Computed values

the transition state of the gas-phase reaction Ru(cyclo[CHCHCHCHN])(EtCp) + SiH(NH2)3 → RuH(cyclo[CHCHCHCHN]) + Si(NH2)3(cyclo[C(CH2CH3)CHCHCHCH]), singlet path; second reactant: a molecular model of a hydride on nitride; surface modeled: silicon nitride by ωB97X-D3(BJ) (remark: another of the model's groups binds in the highest saddle, which may lie too low) -> magnitude of the imaginary frequency 228 cm-1, Ru-Si distance (additional bond between the two reactants) 2.51 Å, Ru-Si Mayer bond order (additional bond between the two reactants) 0.38, Ru-N distance (additional bond between the two reactants) 2.15 Å, Ru-N Mayer bond order (additional bond between the two reactants) 0.43, total Hirshfeld charge on the first reactant's atoms -0.04 e
transition state of the gas-phase reaction RuO4 + Si(NH2)4 → RuO3(NHSi(NH2)3)(OH), singlet path; second reactant: a molecular model of an amino group; surface modeled: silicon nitride by ωB97X-D3(BJ) (remark: spin-contaminated) -> magnitude of the imaginary frequency 1438 cm-1, total Hirshfeld charge on the first reactant's atoms -0.06 e, magnitude of the net spin population on the first reactant's atoms 0.15
transition state of the gas-phase protolysis Ru(CH3)Cp(CO)2 + N2H4 → Ru(NH2NH)Cp(CO)2 + CH4, singlet path by ωB97X-D3(BJ) -> magnitude of the imaginary frequency 1488 cm-1, Ru-H distance (additional bond between the two reactants) 1.87 Å, Ru-H Mayer bond order (additional bond between the two reactants) 0.17, total Hirshfeld charge on the first reactant's atoms -0.13 e
transition state of the gas-phase oxygen transfer MoO3 + CO → MoO2 + CO2, triplet path by ωB97X-D3(BJ) -> magnitude of the imaginary frequency 377 cm-1, Mo-C distance (additional bond between the two reactants) 2.32 Å, Mo-C Mayer bond order (additional bond between the two reactants) 0.31, total Hirshfeld charge on the first reactant's atoms -0.18 e, net spin population on the first reactant's atoms 1.80
the transition state of the gas-phase protolysis Ir(CH2CHCH2)(CO)3 + CH3OH → Ir(CH3O)(CO)3 + CH3CHCH2, singlet path by ωB97X-D3(BJ) -> magnitude of the imaginary frequency 1207 cm-1, total Hirshfeld charge on the first reactant's atoms -0.02 e
transition state of the gas-phase oxidative addition Ir(acac)(CO)2 + SiH2Cl2 → IrH(SiHCl2)(acac)(CO)2, singlet path; acac: acetylacetonate by ωB97X-D3(BJ) -> magnitude of the imaginary frequency 147 cm-1, total Hirshfeld charge on the first reactant's atoms 0.13 e
transition state for the gas-phase protolysis reaction In(CH3)3 + N2H4 → In(NH2NH)(CH3)2 + CH4, singlet path by ωB97X-D3(BJ) -> magnitude of the imaginary frequency 1559 cm-1, total Hirshfeld charge on the first reactant's atoms 0.06 e
transition state of the gas-phase reaction Ru(C2H5)Cp(CO) + SiF(OH)(OSiH3)2 → RuH(OSiF(OSiH3)2)(C2H5)Cp(CO), singlet path; second reactant: a molecular model of a silanol beside a fluoride; surface modeled: silica by ωB97X-D3(BJ) -> magnitude of the imaginary frequency 1137 cm-1, total Hirshfeld charge on the first reactant's atoms 0.27 e